DFT results

[r²SCAN+rVV10] bare MgO(100), reaction Mg* + 2 HCl(g) + 2 N2H4(g) → Mg vacancy holding 2 H + MgCl2(N2H4)2(g) at a top Mg atom (originally bonded to 5 O), 1.41 nm² cell (remark: not checked against measurements): overall ΔE per removed atom = -1.72 eV
[HSE06 on r²SCAN geometries] amorphous indium gallium zinc oxide with an atomic ratio of In:Ga:Zn = 2:1:3, Zn atom (neighbours O at 1.93, 2.03, 2.09 and 2.09 Å; H at 1.74 Å; nearest metal Zn at 3.04 Å; 1.74 Å from the defect) at interstitial H (charge -1; as H on metal; nearest metals Zn at 1.7 Å, In at 1.8 Å, Zn at 2.7 Å, Zn at 2.8 Å and Zn at 3.0 Å) (remark: such values missed their lab check; a learned potential made the glass; usually not the lowest form at this charge; includes a lasting rearrangement of the glass): ⁶⁷Zn NQCC (C_Q) = -8.7 MHz, electric field gradient asymmetry parameter = 0.52
[HSE06] wurtzite BeO alloyed with Zn at 25% of the cation sites, single-domain, fully relaxed Be36Zn12O48 supercell, one special quasi-random structure (remark: not checked against measurements): d33 = 2.0 pm/V, d31 = -1.1 pm/V, d15 = -1.4 pm/V, substrate-clamped piezoelectric response d33,f along c = 1.39 pm/V
[B3LYP-D4/C-PCM] second intermediate in the aqueous cleavage of the Si-H bond of Si(OSiH3)(SiH3)2-H (a cluster model of silicon's native oxide) by OH⁻ with N(CH3)4⁺, 3 further explicit waters, etchant at 1 mol/L, its parts already together, associative path; at this point: with the bond broken and a new group on the center: distance between the central Si and the leaving H = 3.467 Å
[RPBE on r²SCAN geometries] divanadium nitride in P-31m, manganese diffusion via vacancies, on the V sublattice, in a pair with one V vacancy: Mn magnetic moment in the lowest-energy configuration = 1.97 Bohr magnetons
[r²SCAN+rVV10] bare Ru(0001) surface, band of the C-H stretch of CH3 bonded to C (the 3rd highest in wavenumber of 3 such; one mode per cell) at the reacting site after the step Cu(acac)2 → Cu(acac)* + acac*, simulation cell of 1.0 nm² (remark: such values missed their lab check in r2SCAN+rVV10; the product may have lower forms): harm. freq. = 2628 cm-1, fundamental frequency in the Morse oscillator model = 2442 cm-1, harmonic wavenumber after deuteration (H → D) = 1923 cm-1
[ωB97X-D3(BJ)] product-side complex in the gas-phase protolytic ligand exchange TaH3(CH3O)2 + H2 → TaH4(CH3O) + CH3OH, singlet state: entropy relative to the separated reactants at 298 K and 1 bar = -114.4 J/(mol K), net charge of the first reactant fragment from Hirshfeld population analysis = -0.02 e
[RPBE] Cl diffusion along the Σ11 [1-10] symmetric tilt boundary with a (113) boundary plane in fcc Cu (remark: the same calculation in r2SCAN missed its lab check): activation enthalpy of diffusion in the [1-10] direction, including any defect formation enthalpy = 0.99 eV, activation enthalpy of diffusion in the [33-2] direction, including any defect formation enthalpy = 1.19 eV, minimum activation energy over directions, referenced to bulk diffusion = -0.26 eV, segregation-corrected activation energy difference, Qgb + E_seg − Q_bulk (easiest direction) = -0.68 eV